First-principles data

formula	space group	functional	result	measured
Ti₂RuFe	P4/mmm	PBEsol	ρ 7.858 g/cc; average nearest-neighbour interatomic distance 2.576 Å; cell parameter a 2.991 Å; lattice parameter c 5.967 Å; average distance from the Ti site to its 14 nearest neighbors 2.760 Å	-
Co2PtSi6	Immm	PBE	ρ 6.381 g/cc; average nearest-neighbour interatomic distance 2.344 Å; cell parameter a 3.844 Å; lattice parameter b 5.662 Å; lattice parameter c 11.51 Å; average distance from the Pt site to its 8 nearest neighbors 2.498 Å	-
CeAsO	P4/nmm	PBE	ρ 7.298 g/cc; average nearest-neighbour interatomic distance 2.370 Å; cell parameter a 3.660 Å; lattice parameter c 7.850 Å; average distance from the O site to its 5 nearest neighbors 2.564 Å	-
hafnium diselenide	Fm3̄m	PBE	ρ 7.909 g/cc; average nearest-neighbour interatomic distance 2.841 Å; cell parameter a 6.562 Å; average distance from the Se site to its 4 nearest neighbors 2.841 Å	HfSe2 (P-3m1): density 7.46 g/cm³
YSc₂N₃	P3̄m1	PBE	ρ 4.891 g/cc; average nearest-neighbour interatomic distance 2.305 Å	-
Mo2SSe3	P3m1	rev-vdW-DF2	ρ 6.511 g/cc; average nearest-neighbour interatomic distance 2.513 Å; cell parameter a 3.258 Å; lattice parameter c 12.79 Å; average distance from the Mo site to its 6 nearest neighbors 2.526 Å	-
CdZn₂As₂	P4̄2m	PBEsol	ρ 6.023 g/cc; average nearest-neighbour interatomic distance 2.568 Å; cell parameter a 5.959 Å; lattice parameter c 6.103 Å; average distance from the As site to its 6 nearest neighbors 2.608 Å	-
ordered ScSbSe₀.₅Te₂.₅	Cm	PBEsol	ρ 5.890 g/cc; average nearest-neighbour interatomic distance 2.846 Å; cell parameter a 20.21 Å; lattice parameter b 4.109 Å; lattice parameter c 7.180 Å; conventional-cell β 96.69 °	-